Simulation summary

[r²SCAN] Al3Ru2 (I4/mmm, No. 139), Zn_Al center (next to 6 Al and 8 Ru), 1 in every 15 substituted: ΔE_sub = 1.51 eV
[r²SCAN] A-gadolinium sesquioxide, (0001) slab, thickness t = 5.8 Å: largest single-site spin moment (m_max) = 6.750 Bohr magnetons